DFT results

Within LC-ωPBE-D3(BJ)/SMD//B3LYP-D4, the two-HF pathway for Si–O cleavage in the Si(OH)F2-OSiH3 model of SiO2 in aqueous solution (associative route in 1 M pre-associated etchant with 3 extra explicit solvent waters) (remark: this method missed its lab check) is found to have a Gibbs energy of activation at 25 °C taken as the largest increase from the reactants or any preceding minimum of 39.6 kJ mol⁻¹ and a common logarithm of the transition-state theory (TST) rate per bond per second with 1 molar pre-associated etchant at 25 °C of 5.9.

the aqueous cleavage of the Si-N bond of Si(OH)3-N(SiH3)2 (a cluster model of silicon nitride) by H2PO4⁻ (3 further explicit waters, etchant at 1 mol/L, associative path) was studied in ωB97M-V/C-PCM//B3LYP-D4 (remark: this method missed its lab check; ωB97M-V's Si-N barriers are far below those from measured etch rates), where its Gibbs energy of activation at 25 °C taken as the largest increase from the reactants or any preceding minimum equals 63.3 kJ mol⁻¹ and its base-10 logarithm of the per-bond Eyring rate in s⁻¹ at 25 °C and an etchant concentration of 1 mol L⁻¹ equals 1.7.

the aqueous cleavage of the Si-Si bond of Si(OH)3-SiH3 (a cluster model of silicon) by HF2⁻ (3 further explicit waters, etchant at 1 mol/L, an alternative to the lowest path found, associative path) was studied in DLPNO-CCSD(T)/CBS//B3LYP-D4 plus ωB97M-V/SMD solvation (remark: this method missed its lab check), where its Gibbs energy of activation at 25 °C taken as the largest increase from the reactants or any preceding minimum equals 62.0 kJ mol⁻¹.

Within r2SCAN-D4/SMD//B3LYP-D4, wet-chemical oxidation of the Si-H bond in Si(OH)3-H with aqueous PAA (peracetic acid) (3 additional explicit water molecules, 1 M etchant, stepwise oxidation, alternative to the lowest pathway found) (remark: this method missed its lab check) is found to have a Gibbs energy of activation at 25 °C taken as the largest increase from the reactants or any preceding minimum of 54.3 kJ mol⁻¹.

Within ωB97M-V/C-PCM//B3LYP-D4, the aqueous cleavage of the Si-N bond of Si(NH2)2(OH)-NHSiH3 (a cluster model of silicon nitride) by water (helped by H3PO4) (3 further explicit waters, etchant at 1 mol/L, associative path) (remark: this method missed its lab check; probably overstates the barrier, as another protonated group would leave first; ωB97M-V's Si-N barriers are far below those from measured etch rates) is found to have a Gibbs energy of activation at 25 °C taken as the largest increase from the reactants or any preceding minimum of 62.4 kJ mol⁻¹ and a base-10 logarithm of the per-bond Eyring rate in s⁻¹ at 25 °C and an etchant concentration of 1 mol L⁻¹ of 1.9.

Ge-H scission by F⁻(aq) (SiGe model cluster: Ge(SiH3)3-H) (reactants plus 3 explicit H2O, etchant conc. 1 M, direct non-adduct route) was studied in ωB97M-V/SMD//B3LYP-D4 (remark: this method missed its lab check; a lower path may exist; ωB97M-V's barriers for Ge and SiGe are far above those from measured etch rates), where its Gibbs energy of activation at 25 °C taken as the largest increase from the reactants or any preceding minimum equals 182.0 kJ mol⁻¹, its base-10 logarithm of the per-bond Eyring rate in s⁻¹ at 25 °C and an etchant concentration of 1 mol L⁻¹ equals -19.1 and its log_10 of the per-bond second-order Eyring rate constant (M⁻¹ s⁻¹) at 25 °C in the dilute limit equals -19.1.

aqueous Si–O hydrolysis (cluster: SiF3-OSi(OH)3, model for: SiO2, reagent: H2O, assisting species: NH3) (associative pathway, 3 additional explicit waters, etchant concentration 1 mol/L) was studied in ωB97M-V/SMD//B3LYP-D4 (remark: this method missed its lab check), where its Gibbs energy of activation at 25 °C taken as the largest increase from the reactants or any preceding minimum equals 64.8 kJ mol⁻¹ and its base-10 logarithm of the per-bond Eyring rate in s⁻¹ at 25 °C and an etchant concentration of 1 mol L⁻¹ equals 1.4.

Within LC-ωPBE-D3(BJ)/SMD//B3LYP-D4, the aqueous cleavage of the Si-N bond of Si(NH2)F2-NH2 (a cluster model of silicon nitride) by OH⁻ (3 further explicit waters, etchant at 1 mol/L, associative path) (remark: this method missed its lab check; ωB97M-V's Si-N barriers are far below those from measured etch rates) is found to have a Gibbs energy of activation at 25 °C taken as the largest increase from the reactants or any preceding minimum of 48.5 kJ mol⁻¹ and a base-10 logarithm of the per-bond Eyring rate in s⁻¹ at 25 °C and an etchant concentration of 1 mol L⁻¹ of 4.3.

Within ωB97M-V/SMD//B3LYP-D4, HF2⁻ attack on SiH2(GeH3)–H (molecular model of SiGe) in water with rupture of the Si–H bond (associative pathway, 3 additional explicit waters, etchant concentration 1 mol/L) (remark: this method missed its lab check) is found to have a Gibbs energy of activation at 25 °C taken as the largest increase from the reactants or any preceding minimum of 73.1 kJ mol⁻¹, a base-10 logarithm of the per-bond Eyring rate in s⁻¹ at 25 °C and an etchant concentration of 1 mol L⁻¹ of 0.0 and a log_10 of the per-bond second-order Eyring rate constant (M⁻¹ s⁻¹) at 25 °C in the dilute limit of 0.0.

the aqueous oxidation of the Si-H bond of Si-H at a corner of a ten-atom cage cut from silicon and capped with H, as on a (111) face (a cluster model of silicon) by HO2⁻ (3 more waters included explicitly, 1 mol dm⁻³ etchant, oxidation proceeds stepwise) was studied in LC-ωPBE-D3(BJ)/SMD//B3LYP-D4 (remark: this method missed its lab check), where its Gibbs energy of activation at 25 °C taken as the largest increase from the reactants or any preceding minimum equals 114.4 kJ mol⁻¹ and its base-10 logarithm of the per-bond Eyring rate in s⁻¹ at 25 °C and an etchant concentration of 1 mol L⁻¹ equals -7.2.

aq. HO2⁻ oxidation of GeH(GeH3)2-SiH3 (Ge-Si bond, cluster model for SiGe) (3 additional explicit water molecules, 1 M etchant, stepwise oxidation, alternative to the lowest pathway found) was studied in ωB97M-V/C-PCM//B3LYP-D4 (remark: this method missed its lab check; ωB97M-V's barriers for Ge and SiGe are far above those from measured etch rates), where its Gibbs energy of activation at 25 °C taken as the largest increase from the reactants or any preceding minimum equals 38.5 kJ mol⁻¹.

the aqueous cleavage of the Ge-H bond of Ge(GeH3)2(OH)-H (a cluster model of germanium) by HF2⁻ (3 further explicit waters, etchant at 1 mol/L, an alternative to the lowest path found, direct path with no adduct) was studied in LC-ωPBE-D3(BJ)/SMD//B3LYP-D4 (remark: this method missed its lab check; ωB97M-V's barriers for Ge and SiGe are far above those from measured etch rates), where its Gibbs energy of activation at 25 °C taken as the largest increase from the reactants or any preceding minimum equals 129.6 kJ mol⁻¹.

H2SO4-assisted hydrolysis of the Si–N bond in the silicon nitride cluster model Si(NH2)2(OH)-NHSiH3 in aqueous solution (1 M pre-complexed etchant, +3 explicit H2O, associative route, alternative to the lowest route found) was studied in PBE0-D3(BJ)/SMD//B3LYP-D4 (remark: this method missed its lab check; ωB97M-V's Si-N barriers are far below those from measured etch rates), where its Gibbs energy of activation at 25 °C taken as the largest increase from the reactants or any preceding minimum equals 42.2 kJ mol⁻¹.

the aqueous oxidation of the Si-B bond of SiH2(OH)-BH3⁻ (a cluster model of boron-doped silicon) by HO2⁻ (3 additional explicit water molecules, 1 M etchant, stepwise oxidation, alternative to the lowest pathway found) was studied in ωB97M-V/SMD//B3LYP-D4 (remark: this method missed its lab check; continuum solvation is poor at so high a charge), where its Gibbs energy of activation at 25 °C taken as the largest increase from the reactants or any preceding minimum equals 92.2 kJ mol⁻¹.

the aqueous oxidation of the Si-Si bond of SiH2(OH)-SiH3 (a cluster model of silicon) by peracetic acid (3 further explicit waters, etchant at 1 mol/L, multistep oxidation) was studied in ωB97M-V/C-PCM//B3LYP-D4 (remark: this method missed its lab check), where its Gibbs energy of activation at 25 °C taken as the largest increase from the reactants or any preceding minimum equals 91.7 kJ mol⁻¹ and its base-10 logarithm of the per-bond Eyring rate in s⁻¹ at 25 °C and an etchant concentration of 1 mol L⁻¹ equals -3.3.

Within r2SCAN-D4/SMD//B3LYP-D4, the wet-etch step in which aqueous F⁻ together with NH4⁺ breaks the Si-Ge bond of Si(GeH3)(OH)2-GeH3 (cluster model for SiGe) (associative route in 1 M pre-associated etchant with 3 extra explicit solvent waters) (remark: this method missed its lab check; ωB97M-V's barriers for Ge and SiGe are far above those from measured etch rates) is found to have a Gibbs energy of activation at 25 °C taken as the largest increase from the reactants or any preceding minimum of 32.9 kJ mol⁻¹ and a common logarithm of the transition-state theory (TST) rate per bond per second with 1 molar pre-associated etchant at 25 °C of 7.0.